Calculated properties

HISS predicts that an O vacancy with added NH near the interface of amorphous SiO2 on amorphous InGaZnO4 (0.3 Å into the amorphous SiO2 from interface 1) (remark: one site in one model; a nearby site is lower; a lower state of another sort isn't counted; the passivant doesn't stay bonded at the defect; includes a wider rearrangement of the stack; an unsure charge correction; not checked against measurements) has a binding energy relative to an isolated NH radical (positive if bound) with the Fermi level at the valence band maximum of amorphous InGaZnO₄ of 9.96 eV.
r2SCAN meta-GGA gives a V_O–NH complex near the HfO₂/Si(001) interface (0.3 Å into the amorphous HfO2 from interface 1, the upper (001) face of Si against HfO2) (remark: one site in one model; the defect moves or rebonds away from this site; a nearby site is lower; not checked against measurements) a binding energy (positive if bound) relative to a free NH radical, charge 0 before and after of 6.19 eV, a NH binding energy vs. the free radical, positive when bound, EF at Si mid-gap of 6.19 eV and a binding energy relative to an isolated NH radical (positive if bound), EF at the Si conduction-band minimum of 6.19 eV.